monoclinic CsTlF$_{4}$ (P2$_{1}$/c); r2SCAN+rVV10; formation enthalpy -2.4 eV/atom
orthorhombic neodymium orthotantalate (Cmcm); DFT (PBE); formation enthalpy -3.1 eV/atom
orthorhombic MoMn$_{2}$B$_{4}$ (Immm); DFT (r2SCAN); formation enthalpy -0.4 eV/atom
monoclinic Pt$_{2}$IrSi (C2/m), non-spin-polarized; DFT (r2SCAN); formation enthalpy -0.4 eV/atom
Na4O(OH)2 (I4/mmm); r2SCAN+rVV10; formation enthalpy -1.4 eV/atom
monoclinic lithium metaarsenite (P2$_{1}$/c); DFT (r2SCAN); formation enthalpy -1.7 eV/atom
orthorhombic Sr$_{2}$SnTe$_{3}$ (Pmn2$_{1}$); r2SCAN+rVV10; formation enthalpy -1.4 eV/atom
Tl2CrBr4 (Cmce); r2SCAN+U; formation enthalpy -1.0 eV/atom
orthorhombic La$_{3}$AlO$_{6}$ (Cmc2$_{1}$); r2SCANh; formation enthalpy -3.7 eV/atom
monoclinic Li$_{5}$Cu$_{2}$O$_{4}$(O$_{2}$)$_{4}$ (P2/m); DFT (PBE); formation enthalpy -0.9 eV/atom
tetragonal Cr$_{2}$ReO$_{6}$ (P4$_{2}$/mnm); DFT (r2SCAN); formation enthalpy -2.1 eV/atom
Rb2Be3(CN2)4 (C222); DFT (r2SCAN); formation enthalpy -0.6 eV/atom
TlY2Cl7 (Cm); hybrid DFT (HSE06); formation enthalpy -2.2 eV/atom
CaPtSn2O6 (Cmmm); hybrid DFT (HSE06); formation enthalpy -1.7 eV/atom
tetragonal PbFeO$_{3}$ (P4mm); r2SCAN+U; formation enthalpy -1.3 eV/atom
HfPtGe (P-62m); DFT (r2SCAN); formation enthalpy -0.9 eV/atom